Calculated properties

Formula & Symmetry & Case & Functional & Remark & Result \\
\hline
aqueous oxidation of the Si-C bond of Si(OH)3-CH2SiH3 (a cluster model of SiC or SiCO) by H2O2 with F⁻ & - & extra explicit H2O: 3, etchant: 1 M and preassociated, oxidation: multistep & PBE0-D3(BJ)/SMD//B3LYP-D4 & this method missed its lab check; in ωB97M-V/SMD it lies below a neighboring minimum, so is no barrier from that side & relative Gibbs energy of TS1 (Si-O bond forming and H transfer, 25 °C, separated reactants taken as zero) 69.4 kJ/mol \\
aqueous conversion of [Cu(C7H3NO4)(H2O)2] (square pyramidal, doublet, ligand bound by 2 carboxyl O and 1 ring N) to [Cu(C7H3NO4)(H2O)] (square planar, doublet, ligand bound by 2 carboxyl O and 1 ring N) & - & balanced by liquid water; ligand, in any protonation state: dipicolinate & ωB97M-V/SMD//B3LYP-D4 with no outer waters & not checked against measurements & standard ΔG at 25 °C 7.4 kJ/mol \\
reaction SiBr3Cl* → SiBr2Cl* + Br* on Si-terminated ZrSi2(021) (axes c < a < b) & - & - & rev-vdW-DF2 & this method missed its lab check & activation energy (E_a) relative to the adsorbed reactant state 0.11 eV; energy of the activated complex relative to the reactant in the gas phase -0.37 eV \\
monoclinic HfO2 & P21/c, No. 14 & F_O–v_O, charge -2, spin 1/2, on the O site with 4 Hf at a mean 2.20 Å and the O site with 3 Hf at a mean 2.08 Å, about C1 symmetry, nucleus: Hf with 6 O at 2.06 to 2.32 Å, with the most spin & HSE06 & - & net spin within the atom's Voronoi cell 0.223 electrons; PAW-sphere s spin population of the atom 0.001 electrons; integrated p spin density inside the atomic PAW sphere 0.004 electrons; integrated d spin density inside the atomic PAW sphere 0.152 electrons \\
gaseous MoO2F2 & - & p = 10 Pa, p(N2) = 100 Pa & unimolecular rate theory on ωB97M(2)//PBE0-D3(BJ) & the same calculation in ωB97M-V missed its lab check on main-group rates & upper bound on the total one-step unimolecular decomposition rate constant, as log10(k/s⁻¹), at 100 °C -58.7; upper bound on the total one-step unimolecular decomposition rate constant, as log10(k/s⁻¹), at 200 °C -42.9; upper bound on the total one-step unimolecular decomposition rate constant, as log10(k/s⁻¹), at 300 °C -32.7; upper bound on the total one-step unimolecular decomposition rate constant, as log10(k/s⁻¹), at 400 °C -25.7 \\
the reaction Ru(C6H6)(chd)* → Ru(C6H6)* + chd* on Ru(0001) precovered with 5.0 O per nm² & - & 1.59 nm² cell, chd: 1,3-cyclohexadiene & r2SCAN+rVV10//rev-vdW-DF2 & the same calculation in rev-vdW-DF2 missed its lab check on clean surfaces' barriers; the path may rise further; any barrier to entering the layer is left out; only an estimate, as no saddle converged & energy of the activated complex relative to the reactant in the gas phase -0.77 eV \\
TaN (amorphous) & - & melt-and-quench structure, atoms held fixed & r2SCAN + Kubo-Greenwood on PBEsol geometries & this method missed its lab check on glasses; the true value may be far higher, owing to localization; a learned potential made the glass & ρ(T → 0) 310 μΩ-cm \\
Pca2_1 Hf0.5Zr0.5O2 (010) slab in vacuum (6 cation layers) & - & c-axis polarization, alternating hafnium and zirconium planes, HCl uptake of 2 per 27 Å² per side & r2SCAN+rVV10 & not checked against measurements; sensitive to the arrangement of H; the k-mesh can miss a band edge & energy from the valence band maximum to the vacuum level (average of both surfaces) 8.05 eV; electron affinity averaged over both surfaces 4.21 eV; computed energy gap (counting any surface states) 3.85 eV \\